NbTe6Ti2 (space group #12) by r²SCAN+D3(BJ) => computed band gap 0.0 eV
CaPt4Sn2Y (space group #187) by r²SCAN => density of states within about 0.2 eV of the Fermi level 0.477 states/eV per atom
CoHf2Sn (1 0 0) (space group #11), 5.4 Å film by HSEsol => computed band gap 0.0 eV
BaIrO6Rh (space group #149), neutral interstitial lithium, 27-atom cell by PBEsol (remark: doubtful: the average over energy may be far from the value at the Fermi level itself, and can even change the other way) => density of states within about 0.4 eV of the Fermi level 0.709 states/eV per atom
Mo4PtTa5 (1 0 1) (space group #123), 12.6 Å film by EAM (force field) => surface energy 2.5 J/m2
Ca5In (space group P4/mmm), neutral Ca vacancy (site 3 of 3), 24-atom cell by r²SCAN => mean outward shift of the defect site's first shell of neighbours -0.006 Å, largest shift of a host atom 0.035 Å
I2O2Sr2Zn, sulfur-on-oxygen substitution in a sheet, 1 in 8 by HSE06 => computed widest gap near the Fermi level 2.849 eV, computed gap between filled and empty levels 2.849 eV
ordered AlTe0.5S0.5 (space group #123) by PBEsol => computed band gap 0.0 eV